single tin atom on the ruthenium (0001) surface covered by a full monolayer of hydrogen at fcc hollow sites by RPBE (remark: the same calculation in r2SCAN+rVV10 missed its lab check on barriers) -> minimum activation energy for surface diffusion by hopping 0.634 eV
an extra Nb atom in amorphous Ni50Ta50, relaxed from the largest voids, mean over sites by r2SCAN (remark: not checked against measurements; a learned potential made the glass) -> heat of solution relative to bulk Nb 0.61 eV
gaseous IrI, name: iridium monoiodide by G0W0@ωB97X-D3(BJ)//ωB97X-D3(BJ) (remark: not checked against measurements) -> BE of occupied level 7 (levels counted from the highest, degeneracies grouped) 9.9 eV, BE of occupied level 8 (levels counted from the highest, degeneracies grouped) 9.9 eV, BE of occupied level 9 (levels counted from the highest, degeneracies grouped) 10.5 eV, BE of occupied level 10 (levels counted from the highest, degeneracies grouped) 10.5 eV, BE of occupied level 11 (levels counted from the highest, degeneracies grouped) 11.1 eV, BE of occupied level 12 (levels counted from the highest, degeneracies grouped) 11.5 eV
monoclinic hafnium oxide [P2_1/c], C_O–Sc_Hf complex, charge 0, spin 1/2, on the O site with 3 Hf at a mean 2.08 Å, about C1 symmetry, nucleus: O with 4 Hf at 2.16 to 2.24 Å, 2.64 Å from the atom with the most spin by r²SCAN on HSE06 geometries -> ¹⁷O quadrupolar coupling constant CQ -1.04 MHz, site spin magnetisation (Voronoi-cell integration) 0.030 electrons
zinc-blende gallium arsenide [F-43m], Te_As–V_Ga complex, charge 0, spin 1, about C3v symmetry, nucleus: Ga with 4 As at 2.45 to 2.48 Å, 2.46 Å from the atom with the most spin, mean of 6 alike by PBEsol on HSE06 geometries (remark: the ground state is unsure; probably depends on the cell's size) -> site spin magnetisation (Voronoi-cell integration) 0.023 electrons
a free-standing (0001) film of 10 cation layers cut from wurtzite (P63mc) GaN, 2×2 cell, with 1 × (N³⁻ added on the positive face and N³⁻ taken off on the negative face) per 35 Å² cell by r²SCAN+rVV10 (remark: not checked against measurements; unsure, as the film's gap is nearly or fully closed in r2SCAN+rVV10; rough) -> singlet-to-triplet excitation energy 0.9 eV
reaction Rh(hfac)(CO)2* + H* → Rh(CO)2* + Hhfac* on Rh(211), Hhfac: hexafluoroacetylacetone (enol), hfac: hexafluoroacetylacetonate by RPBE//rev-vdW-DF2 (remark: only an estimate, as no saddle converged) -> transition-state energy relative to the separately adsorbed reactants 0.94 eV
the reaction CH2CHCH* → CH2CHC* + H* on Pt(111) by rev-vdW-DF2 (remark: not checked against measurements) -> reaction energy for separately adsorbed reactants and products -0.11 eV